Computed values

1. trigonal ordered Sn₀.₅Ge₀.₅ (space group P3m1), (0001) plane strained biaxially by +1%: PET-OMAD-S (machine-learned potential) E(ε) − E(0) 1.661 meV/atom, mean in-plane normal stress in the tension-positive convention 0.923 GPa
2. orthorhombic TiPbBi₂O₆ (space group Pmm2): SCAN electron effective mass 0.57 m_0
3. orthorhombic GaCu₃ (space group Pmmm): DFT (PBE) calculated Eg 0.00 eV
4. cubic molybdenum diarsenide (space group Pa3̄): WC (remark: doubtful: it includes the strain energy of another functional's geometry) ΔE relative to C2/m 725.5 meV/atom
5. trigonal CaH₁₂O₆I₂ (space group P321): DFT (PBEsol) density ρ 2.707 g/cc, average distance from each atom to its closest neighbor 1.208 angstrom, cell length a 8.370 angstrom, c 4.064 angstrom, average nearest-neighbor distance at the 6-coordinate I site 2.532 angstrom; vs expt.: density = 2.55 g/cm³ (298 K), a = 8.4, c = 4.25 Å
6. hexagonal Mn₂SbPb (space group P6̄m2): DFT (PBE) DOS near EF (about ±0.2 eV) 0.525 states/eV per atom, mean Fermi velocity ⟨vF⟩ 5.026 10⁵ m/s, spin polarization P close to the Fermi level -10.76 %, maximum local spin moment 3.385 Bohr magnetons
7. cubic SnTiBa₂O₆ (space group Fm3̄m): rigid-ion Morse (force field) (remark: doubtful) E − E(Pmm2 ordering) -6.858 meV/atom
8. monoclinic WGeTi (space group C2/m): MACE-MPA-0 (machine-learned potential) (remark: doubtful) E_form -0.17 eV atom⁻¹
9. rhombohedral Co₃TaLi₄O₈ (space group R3̄m): vdW-DF2 maximum local spin moment 2.708 Bohr magnetons
10. Hg3STe2 (space group I-4m2): MACE-MPA-0 (machine-learned potential) Voigt–Reuss–Hill shear modulus 14.64 GPa, VRH Young's modulus 38.97 GPa, elastic modulus C11 64.50 GPa, elastic modulus C12 19.46 GPa, elastic modulus C13 32.47 GPa, elastic modulus C33 47.89 GPa
11. orthorhombic Hf₂PbSrO₆ (space group Pmm2): WC calculated Eg 3.25 eV
12. rutile-type ruthenium oxide: optB88-vdW (remark: without LO-TO splitting) ω_max(Γ) 697 cm⁻¹; vs expt.: highest zone-centre phonon = 716 cm⁻¹ (rutile, single crystal, B2g, highest of Raman-active modes only, Raman scattering)